Calculated properties

clean Ru(0001), reaction Hf(MeCp)2Me(OMe) → Hf(MeCp)2(OMe)* + Me* (Hf(MeCp)2Me(OMe) = methoxo(methyl)bis(methylcyclopentadienyl)hafnium) at a full inhibitor layer of bis(dimethylamino)dimethylsilane (bound by SiMe2(NMe2)2 → SiC6H17N2* + ½ H2; 1.9 per nm²), lateral cell area: 1.57 nm² by r²SCAN+rVV10 (remark: an unconfirmed saddle; the inhibitors move aside, over an unknown barrier) -> Bader charge on the reacting Ru atom in the transition state 0.08 e, Bader charge on the reacting Hf atom in the transition state 2.11 e, Bader charge on the reacting C atom in the transition state -0.30 e